DFT results

Ga3Mn6MgAs3 (P-6m2, #187) / PET-OMat-S (machine-learned potential) (remark: without LO-TO splitting) / highest optical phonon frequency at Γ 323 cm-1